Computed values

clean (100)-oriented tungsten surface, one impact of a neutral 25 eV He atom, projectile launched perpendicular to the surface, aimed to miss top-layer tungsten by 1.18 Å and tungsten 1.5 Å deep by 1.37 Å, 0 K substrate, depths taken from the highest host atom, negative above it by r²SCAN molecular dynamics (remark: one trajectory, not a mean) → Ek(projectile) at t = 0.4 fs 24.97 eV, Ek(projectile) at t = 2.2 fs 24.88 eV, Ek(projectile) at t = 4.1 fs 24.67 eV, Ek(projectile) at t = 6 fs 23.99 eV, Ek(projectile) at t = 8 fs 20.53 eV, Ek(projectile) at t = 10.1 fs 18.68 eV
bare Pt(111), one impact of a neutral 6.8 eV Xe atom, incident at 45° from the normal, on a line that passes 1.63 Å from Pt at the top and 1.95 Å from Pt at the top, slab at 0 K, depths below the host's highest atom, negative above it by r²SCAN molecular dynamics (remark: one trajectory, not a mean) → Ek(projectile) at t = 1.3 fs 6.85 eV, Ek(projectile) at t = 24 fs 6.90 eV, Ek(projectile) at t = 44.4 fs 6.93 eV, Ek(projectile) at t = 64.8 fs 6.85 eV, Ek(projectile) at t = 85.5 fs 6.44 eV, Ek(projectile) at t = 107.2 fs 5.41 eV